compound, space group, case, method, remark, workfunction [eV]
coherently strained 2 ML Ir overlayer on Ru(0001), -, -, DFT (PBEsol), the added element's arrangement is assumed, 5.72
Rh₂Si (001) surface, Pnma, "outer planes as cut: Rh/Rh/Si/Rh at depths of 0.0/0.8/1.5/1.7 Å, axes: 5.5 × 3.9 × 7.4 Å", RPBE//rev-vdW-DF2, not checked against measurements, 4.50
Mo₃Si (110) surface, Pm3̄n, outer planes as cut: Mo2/Mo2/Mo2/Si2 at depths of 0.0/0.9/1.7/2.6 Å, RPBE//rev-vdW-DF2, not checked against measurements, 3.74
RuAl (111) surface, Pm3̄m, outer planes as cut: Al/Ru/Al/Ru at depths of 0.0/0.9/1.7/2.6 Å, RPBE//rev-vdW-DF2, not checked against measurements, 4.40